Computed values

Task: estimate the r2SCAN result for the (100) surface of BaZnPF in P4/nmm (4.2 Å film).
Answer: ionisation energy 4.2 eV

Task: estimate the PBEsol result for a (001)-oriented slab of zirconium monocarbide (ZrC) (about 9 Å thick, with vanadium in place of the outermost zirconium).
Answer: average nearest-neighbor distance 2.062 Å, thickness d from the bottommost to the topmost atom 6.685 Å and substituent–host NN distance in the slab 1.910 Å

Q: What does PBEsol give for Co5Fe2(100) surface in #12 (4.1 Å thick film)?
A: The total magnetic moment per atom is 2.0 Bohr magnetons per atom.

Q: What does PBEsol give for the Bi_Si defect (next to 4 C) in ordered Si1.5Ge0.5C in #119 (1 of 15 replaced) (remark: doubtful: it includes the strain energy of another functional's geometry)?
A: The substitution energy is 3.7 eV.

Task: estimate the PBEsol result for ordered LiScTe1.5Se0.5 in #160 (remark: doubtful: the cell and its end members may not have kept one structure).
Answer: ΔH_mix relative to LiScTe2 (R3m) and LiScSe2 (R3m) 8.465 meV/atom

Q: What does PBEsol give for ordered MgSn0.5Si0.5N2(100) surface in #82 (7.1 Å thick film)?
A: The average nearest-neighbor distance is 1.855 Å, the geometric slab thickness excluding atomic radii is 6.356 Å and the minimum nearest-neighbour distance is 1.710 Å.

Task: estimate the PBEsol result for ordered In0.6Al0.4P0.2As0.8(11-20) surface in #160 (8.4 Å thick film).
Answer: conduction band minimum below the vacuum level 3.8 eV

Q: What does BLYP give for the Hf_Zr defect in Co2Si2Zr in #139 (1 of 5 replaced) (remark: doubtful: it includes the strain energy of another functional's geometry)?
A: The substitution energy is 0.3 eV.

Q: What does PBEsol give for ordered Si0.75Ge0.25 in #9?
A: The mean separation ⟨d⟩ between silicon and its 4 closest neighbors is 2.386 Å and the mean separation ⟨d⟩ between germanium and its 4 closest neighbors is 2.426 Å.

Q: What does PET-MAD-S 1.6 (machine-learned potential) give for the neutral Va_Ga defect (site 2 of 2) in ordered Ga1.5Al0.5NAs in #35 (32-atom cell, chemical potentials of the pure elements)?
A: The formation energy is 1.4 eV.

In experiments on Nd2CuO4 (I4/mmm), a = 3.941, c = 12.163 Å (Nd2CuO4 type (T')) and the density is 7.3 g/cm³ (tetragonal).
Q: What does PBE give for T′-neodymium cuprate?
A: The lattice parameter a is 3.949 Å, the lattice constant c is 12.00 Å, the mass density is 7.385 g cm⁻³, the average nearest-neighbor distance is 2.176 Å and the minimum nearest-neighbour distance is 1.975 Å.

Task: estimate the PBEsol result for the Sb_Ge defect (site 5 of 5) in Ge5Si7 in #146 (1 of 10 replaced).
Answer: substitution energy 0.9 eV

Task: estimate the LDA result for As2Ga3N in #156.
Answer: DOS within ~0.4 eV of E_F 0.096 states/eV per atom

Task: estimate the PBE result for C3GeSi3Sn(11-20) surface in #156 (3.4 Å thick film).
Answer: average nearest-neighbor distance 1.885 Å, geometric slab thickness excluding atomic radii 3.328 Å and minimum nearest-neighbour distance 1.760 Å

Task: estimate the PBE result for AgCo3 in #221.
Answer: calculated VBM–CBM gap 0.0 eV

Experiment gives Ta2O5 (α, tetragonal) a density of 8.53 g/cm³ (X-ray).
Q: What does PBE give for tantalum(V) oxide (Ta2O5) in #55?
A: The lattice parameter a is 5.748 Å, the unit cell dimension b is 12.04 Å, the lattice constant c is 3.605 Å, the mass density is 5.882 g cm⁻³, the average nearest-neighbor distance is 1.874 Å and the mean separation ⟨d⟩ between tantalum and its 5 closest neighbors is 1.939 Å.